[DD-PBE0 on HSE06 geometries] sinoite (Si2N2O), F-for-O substitution complexed with an O antisite on the N site, charge +1, spin 1/2, about C1 symmetry, nucleus: Si with 2 N at 1.71 Å and 1 O at 1.86 Å, with the most spin (remark: this charge is never the stable one; the isotropic part lacks core polarization): isotropic hyperfine interaction with the ²⁹Si nucleus = -1396 MHz, b(²⁹Si) (A∥ = a + 2b) = -59.1 MHz
[HSE06 hybrid DFT] 4H-SiC (No. 186), Mg-for-Si substitution complexed with a Ti-for-Si substitution, 4H polytype, charge 0, spin 1, on the quasi-cubic site of Si and the quasi-cubic site of Si, about C1 symmetry, nucleus: Si with 4 C at 1.86 to 1.88 Å, 1.86 Å from the atom with the most spin (remark: the ground state is unsure; the isotropic part lacks core polarization): isotropic hyperfine interaction with the ²⁹Si nucleus = 13.5 MHz, b(²⁹Si) (A∥ = a + 2b) = -0.33 MHz
[PBEsol on HSE06 geometries] beta-Si3N4 (No. 176), Hf-for-Si substitution complexed with a Si antisite on the N site, charge -2, spin 1/2, on the N site with 3 Si at a mean 1.74 Å, about C1 symmetry, nucleus: Si with 4 N at 1.70 to 1.75 Å, 5.11 Å from the atom with the most spin (remark: the isotropic part lacks core polarization): isotropic hyperfine interaction with the ²⁹Si nucleus = -7.75 MHz, b(²⁹Si) (A∥ = a + 2b) = -1.11 MHz
[r2SCAN on HSE06 geometries] zinc-blende Si0.5Ge0.5, Cr-for-Si substitution, an ordered alloy, charge -1, spin 3/2, about C3v symmetry, nucleus: Si with 4 Ge at 2.40 to 2.41 Å, 3.91 Å from the atom with the most spin, mean of 6 alike (remark: may be spin-contaminated; the isotropic part lacks core polarization): isotropic hyperfine interaction with the ²⁹Si nucleus = -5.63 MHz, b(²⁹Si) (A∥ = a + 2b) = 0.21 MHz
[HSE06 hybrid DFT] alpha-quartz SiO2, B-for-Si substitution complexed with a Hf-for-Si substitution, charge 0, spin 1/2, about C1 symmetry, nucleus: Si with 4 O at 1.60 to 1.62 Å, 3.35 Å from the atom with the most spin (remark: the isotropic part lacks core polarization): isotropic hyperfine interaction with the ²⁹Si nucleus = 0.59 MHz, b(²⁹Si) (A∥ = a + 2b) = -0.31 MHz
[DD-PBE0 on HSE06 geometries] c-Si, substitutional S complexed with a N interstitial defect, charge 0, spin 1/2, about Cs symmetry, nucleus: Si with 1 S at 2.34 Å and 3 Si at 2.34 to 2.36 Å, with the most spin, mean of 2 alike (remark: the cell is far too small for this state; the isotropic part lacks core polarization): isotropic hyperfine interaction with the ²⁹Si nucleus = -37.9 MHz, b(²⁹Si) (A∥ = a + 2b) = -7.68 MHz
[r2SCAN on HSE06 geometries] wurtzite AlN, Si-for-Al substitution complexed with a Zn-for-Al substitution, charge +1, spin 1/2, about C1 symmetry, nucleus: Si with 4 N at 1.74 to 1.79 Å, part of the defect, 3.76 Å from the atom with the most spin (remark: the isotropic part lacks core polarization): isotropic hyperfine interaction with the ²⁹Si nucleus = 1.62 MHz, b(²⁹Si) (A∥ = a + 2b) = -0.21 MHz
[DD-PBE0 on HSE06 geometries] theta-Al2O3, Hf-for-Al substitution complexed with a Si-for-Al substitution, charge +1, spin 1/2, on the Al site with 4 O at a mean 1.77 Å and the Al site with 6 O at a mean 1.93 Å, about Cs symmetry, nucleus: Si with 4 O at 1.63 to 1.66 Å, part of the defect, 3.23 Å from the atom with the most spin (remark: this charge is never the stable one; the isotropic part lacks core polarization): isotropic hyperfine interaction with the ²⁹Si nucleus = -4.57 MHz, b(²⁹Si) (A∥ = a + 2b) = -0.31 MHz